With r2SCAN meta-GGA, we obtain for Sn2In6Zn (#12) an electric field gradient Vzz at Zn of -3.75 ×10²¹ V/m², an electric field gradient asymmetry η at the zinc nucleus of 0.76, an unsigned quadrupole coupling constant (QCC) of Zn of 11.1 MHz, a highest ν_NQR(Zn) of 3.04 MHz, an electric field gradient Vzz at Sn of -5.40 ×10²¹ V/m² and an electric field gradient asymmetry η at the tin nucleus of 0.52.
With r2SCAN meta-GGA, we obtain for Sr6ON2F3 (#12) an electric field gradient Vzz at O of -0.96 ×10²¹ V/m², an electric field gradient asymmetry η at the oxygen nucleus of 0.84, an unsigned quadrupole coupling constant (QCC) of O of 0.596 MHz, a highest ν_NQR(O) of 0.162 MHz, an electric field gradient Vzz at N of 0.69 ×10²¹ V/m² and an electric field gradient asymmetry η at the nitrogen nucleus of 0.74.
With r²SCAN+rVV10, we obtain for Y5Bi3 (P63/mcm) an electric field gradient Vzz at Bi of 15.3 ×10²¹ V/m², an electric field gradient asymmetry η at the bismuth nucleus of 0.31, an unsigned quadrupole coupling constant (QCC) of Bi of 156 MHz and a highest ν_NQR(Bi) of 25.8 MHz.
With r²SCAN+U, we obtain for Tl2PuO2F4 (C2/m) an electric field gradient Vzz at F of 4.57 ×10²¹ V/m² and an electric field gradient asymmetry η at the fluorine nucleus of 0.70.
With r2SCAN meta-GGA, we obtain for ZnNi2CoN (#123) an electric field gradient Vzz at Co of 2.23 ×10²¹ V/m², an electric field gradient asymmetry η at the cobalt nucleus of 0.00, an unsigned quadrupole coupling constant (QCC) of Co of 22.6 MHz, a highest ν_NQR(Co) of 4.85 MHz, an electric field gradient Vzz at Ni of -4.44 ×10²¹ V/m² and an electric field gradient asymmetry η at the nickel nucleus of 0.86.
With r2SCAN meta-GGA, we obtain for LaPoF (P63/mmc) an electric field gradient Vzz at La of 9.30 ×10²¹ V/m², an electric field gradient asymmetry η at the lanthanum nucleus of 0.00, an unsigned quadrupole coupling constant (QCC) of La of 46.3 MHz, a highest ν_NQR(La) of 9.92 MHz, an electric field gradient Vzz at Po of 20.4 ×10²¹ V/m² and an electric field gradient asymmetry η at the polonium nucleus of 0.00.
Calculations on ScCu8Zn4 (I4/mmm) with r2SCAN meta-GGA yield an electric field gradient Vzz at Sc of 0.45 ×10²¹ V/m², an electric field gradient asymmetry η at the scandium nucleus of 0.00, an unsigned quadrupole coupling constant (QCC) of Sc of 2.39 MHz, a highest ν_NQR(Sc) of 0.512 MHz, an electric field gradient Vzz at Zn of -2.79 ×10²¹ V/m² and an electric field gradient asymmetry η at the zinc nucleus of 0.26.
Calculations on GaAgLa2Te5 (#36) with r²SCAN+rVV10 yield an electric field gradient Vzz at Ag of 2.47 ×10²¹ V/m², an electric field gradient asymmetry η at the silver nucleus of 0.32, an electric field gradient Vzz at Ga of -2.18 ×10²¹ V/m², an electric field gradient asymmetry η at the gallium nucleus of 0.66, an unsigned quadrupole coupling constant (QCC) of Ga of 9.00 MHz and a highest ν_NQR(Ga) of 4.81 MHz.